First-principles data

tetragonal Au₉Zn₄ in I4/m, #87 by r2SCAN meta-GGA -> D(E_F) 0.27 per eV per atom
rhombohedral Sn₃W(PO₄)₆ in R3, #146 by r2SCAN meta-GGA -> bulk modulus K 58 GPa
CsTlNpSe3 in P21/m, 237Np Mössbauer spectrum by r2SCAN+rVV10 -> δ(Np) relative to NpAl₂ 0.00 mm/s
orthorhombic Ho₃Ir in Pnma, #62 by r2SCAN meta-GGA -> bulk modulus K 67 GPa
ErRh2B2C in I4/mmm by r2SCAN meta-GGA -> d_NN(B–C) 1.49 Å, d_NN(Rh–B) 2.17 Å, d_NN(Er–C) 2.65 Å
tetragonal VCrCo in P4/nmm, #129 by r2SCAN meta-GGA -> mean atomic volume 12.2 Å^3/atom
monoclinic Ca₂InSn in P2₁/m, #11 by r2SCAN meta-GGA -> number of electrons in occupied 5s states per In atom 1.5, occupied In 5s band centre relative to E_F -5.18 eV, number of electrons in occupied 5p states per In atom 2.9, occupied In 5p band centre relative to E_F -1.56 eV, number of electrons in occupied 5s states per Sn atom 1.5, occupied Sn 5s band centre relative to E_F -7.13 eV
rhombohedral CsBiMn₂Br₈ in R32, #155 by r2SCAN+U+rVV10 -> conduction-band effective mass parallel to the ab plane 4.4 m_e, electron effective mass along c 19 m_e